## single Cl$_{2}$ molecule on freestanding monolayer h-BN with a pore formed by removing one N atom and its three neighbors and replacing the 6 edge atoms with O
transition-state theory on HSE06-D3(BJ) on r2SCAN+rVV10 geometries results
remark: not checked against measurements; rough, by a factor of ten or more; no tunnelling
base-10 logarithm of the membrane-crossing rate per opening in s⁻¹ from the gas phase at 1 bar and 25 °C: -24.6
base-10 logarithm of the membrane-crossing rate per opening in s⁻¹ from the gas phase at 1 bar and 400 °C: -8.3

## P42/nmc-phase Hf$_{0.5}$Zr$_{0.5}$O$_{2}$ whose cation sites are 9.38% Cd and whose O sites are 4.69% vacant, the vacancies compensating the dopant, stress-free, one quasi-random Zr15Hf14Cd3O61 cell
r2SCAN+rVV10 results
remark: the tetragonal cell is distorted, and is tetragonal only on average; the cell is held, and may deform if free
effective polar phonon frequency ω$_{eff}$: 226 1/cm

## CH$_{3}$-functionalized a-SiO$_{2}$ with 4.1 Si-CH$_{3}$ sites per nm², I atom (in HfI3; bonded to Hf; one of 3 alike) of reacted HfI4 (split into HfI3 (on O) and I (on Si)), coverage 0.69 per nm²
r2SCAN on r2SCAN+rVV10 geometries results
remark: one small patch, and a learned potential made the glass; other products may be lower
ground-state Bader charge of I: -0.48 e
Bader charge on I in the core-hole state, including the charge of the hole: 0.17 e
increase in the adsorbate's Bader electron population with the core hole (an overestimate of the charge transfer): 0.12
CLS_max − CLS_min for I 3d5/2 over like atoms (initial state): 0.14 eV

## gaseous GeH2(OH)⁻, singlet, anion of: dihydrido(hydroxo)germanium
ωB97X-D3(BJ) results
ZPVE: 0.702 eV
lowest harmonic wavenumber ν̃_min: 298 1/cm
highest harmonic frequency ω$_{max}$: 3899 1/cm

## addition reaction OsO$_{4}$ + NH$_{3}$ → OsO$_{2}$(NH$_{2}$O)(OH) in the gas phase
ωB97X-D3(BJ) results
molar activation entropy from infinitely separated reactants along the singlet reaction path at 1 bar and 298 K: -137.3 J/(mol K)
ZPE contribution to ΔH‡ relative to the separated reactants on the singlet surface: 3.0 kJ mol⁻¹

## Si dangling bond (backed by three Si) with added Cl near the interface of nitrided SiO2 on Si(001), 1.4 Å into the Si from interface 1
HISS results
remark: one site in one model; shallow levels aren't counted; a lower structure may be missing
charge state stable for all Fermi levels in the Si band gap: 0.00 e

## gaseous Si(OEt)4, name: tetraethoxysilane (TEOS)
binary-encounter-Bethe (BEB) theory on Hartree-Fock orbitals with an ωB97M-V threshold results
remark: not checked against measurements
electron-impact ionization rate constant (Maxwellian EEDF, T$_{e}$ = 2 eV): 3.4e-16 m³/s
electron-impact ionization rate constant (Maxwellian EEDF, T$_{e}$ = 3 eV): 3.5e-15 m³/s
electron-impact ionization rate constant (Maxwellian EEDF, T$_{e}$ = 5 eV): 2.8e-14 m³/s
electron-impact ionization rate constant (Maxwellian EEDF, T$_{e}$ = 10 eV): 1.7e-13 m³/s

## interstitial H at the coincidence interface of Al3Sc(111) with Si-terminated 3C-SiC(111), one solute atom per 1.16 nm², matched at 4:13 surface cells, rotated by 13.9°, SiC strained by 4.1% and 4.1%
RPBE results
remark: the same calculation in r2SCAN missed its lab check; an idealized interface, with no sites tried inside the SiC; the conductor would break within itself first
Rice-Wang change in cleavage work per impurity atom (negative when embrittling), impurity left on the Al$_{3}$Sc side of the cleaved interface: -0.28 eV

## gaseous P(OH)2, name: dihydroxophosphorus
ωB97M-V//ωB97X-D3(BJ) results
ΔE for cation relaxation from the neutral equilibrium structure: -0.52 eV

## AlBrCl adsorbed on Al-terminated γ-TiAl(110)
rev-vdW-DF2 results
total net Bader charge summed over the adsorbate atoms: -0.79 e
adsorption-induced work function change at a coverage of one adsorbate per 1.37 nm²: 0.31 eV
ω$_{max}$ of the adsorbate (harmonic): 386 1/cm

## Si(110) with a single fluorine atom chemisorbed on each first-layer silicon atom, etch step (*Si)(*SiF)SiF2 + HF(g) → (*SiF)SiF3 + *SiH (HF breaking the Si-Si back bond; once the site has reacted with 1 F2), 1.25 nm² cell
HSE06-D3(BJ)//r2SCAN+rVV10 results
remark: not checked against measurements
energy change on adsorption of the intact reactant (negative if bound): -0.22 eV
E(product) − E(separated reactants): -1.84 eV

## gas-phase reaction TiH(NEt2)3 → Ti(NEt2)2 + HNEt2
PBE0-D3(BJ) results
remark: not checked against measurements
heat of reaction at 298 K (ΔH, negative if exothermic): 227.9 kJ mol⁻¹
reaction entropy ΔS$_{r}$ (298 K, 1 bar): 203 J/(mol K)

## gaseous SnCl2(NMe2)2, name: dichlorobis(dimethylamido)tin
PBE0-D3(BJ)//ωB97X-D3(BJ) results
remark: not checked against measurements
IE_v: 8.20 eV
adiabatic ionization potential: 7.67 eV
adiabatic electron affinity (AEA): 1.59 eV
vertical detachment energy of the anion: 2.73 eV

## W_Ta in a-Ta$_{2}$N, mean over sites
PBEsol on r2SCAN geometries results
remark: not checked against measurements; a learned potential made the glass
substitution energy with bulk W and bulk Ta as reference states: 1.03 eV

## gaseous SiF2(NCO), name: difluoro(isocyanato)silicon
ωB97M-V without VV10//ωB97X-D3(BJ) results
μ: 1.02 D

## an isolated pair of neutral Ar and Rh atoms, lowest electronic state found
scalar-relativistic r2SCAN results
highest occupied one-electron energy level at an internuclear separation of 2 Å: -4.04 eV
highest occupied one-electron energy level at an internuclear separation of 2.2 Å: -3.78 eV
highest occupied one-electron energy level at an internuclear separation of 2.4 Å: -3.81 eV
highest occupied one-electron energy level at an internuclear separation of 2.6 Å: -4.39 eV
highest occupied one-electron energy level at an internuclear separation of 2.8 Å: -4.54 eV
highest occupied one-electron energy level at an internuclear separation of 3 Å: -4.66 eV

## dissociative electron attachment to gas-phase GeFBr$_{3}$ yielding GeBr$_{3}$⁻ + F
r2SCAN-D4//ωB97X-D3(BJ) results
remark: not checked against measurements
thermodynamic threshold energy at 0 K: 1.13 eV

## zinc-blende BP [F$\bar{4}$3m, No. 216], Sb substituting for P, neutral, 1e20 defects/cm³
r2SCAN + T-matrix and Boltzmann transport results
remark: this method missed its lab check
relative reduction in κ$_{ph}$ (300 K): 68 %
defect contribution to the thermal resistivity at room temperature: 4.5 m K/kW

## InGaZnO$_{4}$ quenched into the amorphous state at 270 K ps⁻¹, O atom (bonded to 3 In and 1 Ga; 3.56 Å from the defect) at an O vacancy (charge +2; the missing O was bonded to 1 In, 1 Ga and 2 Zn; nearest metals In at 2.4 Å, Zn at 2.4 Å, Ga at 2.6 Å, Zn at 3.0 Å and Zn at 3.2 Å)
HSE06 on r2SCAN geometries results
remark: such values missed their lab check; a learned potential made the glass
NQCC C_Q for ¹⁷O: -2.44 MHz

## the gas-phase dissociation CuCl(NH3) → Cu(NH3) + Cl
CCSD(T)//ωB97X-D3(BJ) results
remark: not checked against measurements
dissociation energy at 0 K: 5.08 eV

## Br substitutional at the Se site of freestanding single-layer 1T-PtSe$_{2}$
r2SCAN+rVV10 results
remark: a lower bound, as the guest's own compounds aren't counted; not checked against measurements
neutral defect formation energy under Pt-rich conditions, with μ_Br referenced to solid Br: 0.25 eV
neutral defect formation energy under Se-rich conditions, with μ_Br referenced to solid Br: 0.78 eV

## gas-phase reaction AlF3(thf) → AlF3 + THF, thf: tetrahydrofuran
a collision-limit estimate on r2SCAN-D4//PBE0-D3(BJ) results
remark: not checked against measurements
upper-limit estimate of log10(k$_{∞}$ / s⁻¹) at T = 200 °C: -0.4
upper-limit estimate of log10(k$_{∞}$ / s⁻¹) at T = 300 °C: 2.8
upper-limit estimate of log10(k$_{∞}$ / s⁻¹) at T = 400 °C: 5.0

## Hf at the coincidence interface of Cu(111) with N-terminated TiN(111), one solute atom per 0.66 nm², matched at 4:3 surface cells, rotated by 30°, TiN strained by -2.4% and -2.4%
DFT (PBEsol) results
remark: the same calculation in r2SCAN missed its lab check; an idealized interface, with no sites tried inside the TiN; the two sides sheared, so it depends on the coverage
Rice-Wang change in cleavage work per impurity atom (negative when embrittling), impurity left on the TiN side of the cleaved interface: -1.76 eV

## isolated W(ads) on biaxially strained Mo(110) (ε = −1.5%, compressive)
DFT (PBEsol) results
remark: not checked against measurements
hopping diffusion barrier E$_{hop}$ along the lowest-barrier direction: 0.702 eV

## clean GaN(0001) with N adatoms, strained by +3.0% in its plane, reaction 2 N (adatoms) → N2(g) (desorption of a group V dimer) at two adatoms in neighbouring hollows (bare N and bare N), not counting the cost of moving one adatom there from the 2×2 pattern, 1.11 nm² cell
RPBE//r2SCAN+rVV10 results
remark: not checked against measurements; the surface rearranged as it relaxed
energy change of reaction, final state = separated products: -1.05 eV

## reaction SiH(OSiH$_{3}$)(SiH$_{3}$)-SiH$_{3}$ + OH⁻ (Si-Si cleavage, aqueous, Si native oxide cluster model), 3 further explicit waters, etchant at 1 mol/L, associative path
ωB97M-V/C-PCM//B3LYP-D4 results
remark: this method missed its lab check
Gibbs free energy of association of the separated reactants into the reactant complex at 25 °C: 39.7 kJ mol⁻¹
free energy of intermediate 1 (adduct) at 25 °C with respect to the separated reactants: 2.2 kJ mol⁻¹
Gibbs free energy of TS2 (Si–Si bond cleavage) relative to the separated reactants at 25 °C: 12.5 kJ mol⁻¹
Gibbs free energy of the second intermediate (bond cleaved, new group on the central atom) relative to the separated reactants at 25 °C: -4.6 kJ mol⁻¹
ΔG(separated reactants → H-transfer TS3) at 25 °C: -0.3 kJ mol⁻¹
Gibbs free energy of the product complex relative to the separated reactants at 25 °C: -104.8 kJ mol⁻¹

## gas-phase ion-pair dissociation e⁻ + AcOH → CH$_{2}$C(O)OH⁺ (rearranged) + H⁻ + e⁻, parent molecule: acetic acid
B2GP-PLYP-D3(BJ)//ωB97X-D3(BJ) results
remark: not checked against measurements
thermodynamic threshold energy at 0 K: 11.77 eV

## orthorhombic NiSi [Pnma, No. 62], MnP-type structure, axes b < a < c, in shear on (010) along [001], other stresses relaxed
DFT (PBEsol) results
remark: not well converged with the k-mesh, so an early peak may not be real
Cauchy shear stress at 13.1% shear strain: 9.80 GPa
Cauchy shear stress at 14% shear strain: 9.38 GPa

## gas-phase reaction Si(CH3)3(OCH3) + cyclo[OSiH2OSiH2OSiH2OSiH2] → Si(CH3)3(OSiH2OSiH2OSiH2OSiH2OCH3), second reactant: a molecular model of a siloxane ring of four Si; surface modeled: silica
PBE0-D3(BJ)//ωB97X-D3(BJ) results
remark: not checked against measurements
heat of reaction ΔH at 298 K: -29.2 kJ mol⁻¹

## an isolated pair of neutral Zn and Cs atoms, lowest electronic state found, relative to the separate atoms
scalar-relativistic MP2 results
remark: not checked against measurements
E$_{int}$ at R = 0.45 Å: 3274.3 eV
E$_{int}$ at R = 0.5 Å: 2352.6 eV
E$_{int}$ at R = 0.6 Å: 1312.2 eV
E$_{int}$ at R = 0.7 Å: 779.9 eV
E$_{int}$ at R = 0.8 Å: 472.2 eV
E$_{int}$ at R = 0.9 Å: 287.7 eV

## amorphous multicomponent oxide with In, Ga and Zn cations in a mole ratio of 1:2:1, O atom (bonded to 2 In and 2 Ga; 3.27 Å from the defect) at an O vacancy (charge 0; the missing O was bonded to 1 In, 2 Ga and 1 Zn; nearest metals In at 1.4 Å, Ga at 1.8 Å, Zn at 2.5 Å, Ga at 2.5 Å and Ga at 3.5 Å)
HSE06 on r2SCAN geometries results
remark: such values missed their lab check; a learned potential made the glass
NQCC C_Q for ¹⁷O: -2.60 MHz

## aqueous cleavage of the Si-O bond of Si(OH)-O at a bridgehead of the cage Si(OSiH2O)3SiH (a cluster model of SiO2) by HF, 3 further explicit waters, etchant at 1 mol/L, associative path
ωB97M-V/SMD//B3LYP-D4 results
remark: this method missed its lab check
Gibbs free energy of association of the separated reactants into the reactant complex at 25 °C: 28.7 kJ mol⁻¹
free energy of TS1 (Si–F formation with H transfer) relative to the isolated reactants at 25 °C: 57.1 kJ mol⁻¹
relative Gibbs energy of the intermediate adduct (25 °C, separated reactants taken as zero): 47.6 kJ mol⁻¹
Gibbs free energy of the product complex relative to the separated reactants at 25 °C: 2.0 kJ mol⁻¹